Computed values

RbNiZrF7 (Cmcm)
functional: PBE+U
unit-cell parameter a: 6.554 angstrom
unit-cell parameter b: 11.35 angstrom
cell parameter along the c axis: 8.116 angstrom

Hf1 Mo1 N2 W2 (P4mm)
functional: SevenNet-0 (machine-learned potential)
volume: 13 Å³/atom

SrHfO3 (Cmcm), -0.5% uniaxial strain along [100]
functional: PBE
volume: 14 Å³/atom

Al1 N2 Zr1 (P-3m1), using the AlMoN2 cell parameters
functional: PBE
DOS within ~0.2 eV of E_F: 0.207 states/eV per atom
Fermi-surface average of v_F: 7.809 10⁵ m/s

As1 Nb1 O4 (Cmmm)
functional: PBEsol
bulk modulus: 165 GPa

Al2 Co1 Ni1 (P2/m), (010) plane strained biaxially by +0.75%
functional: WC
total magnetic moment per atom: 0.2 Bohr magnetons per atom

Pt2STe, sheet, -1% uniaxial strain along a shortest lattice vector
functional: PBEsol
DOS within ~0.2 eV of E_F: 0.554 states/eV per atom
strain-induced change in total energy: 0.455 meV/atom
uniaxial membrane stress (negative in compression): -0.449 N/m

ordered GaSe0.5S0.5, 2D form, -1% in-plane biaxial strain
functional: LDA
remark: doubtful
electron affinity (EA): 4.0 eV

Ta3CrO8 (Immm)
functional: r2SCAN
remark: doubtful: it includes the strain energy of another functional's geometry
ΔE_f: -2.9 eV atom⁻¹

Ni1 Si4 Ti1 Zr2 (Pm)
functional: WC
DOS within ~0.2 eV of E_F: 0.500 states/eV per atom

GaNbCS (R3m)
functional: r2SCAN
volume: 14 Å³/atom

MnP-type palladium monosilicide
functional: PBEsol
DOS within ~0.4 eV of E_F: 0.279 states/eV per atom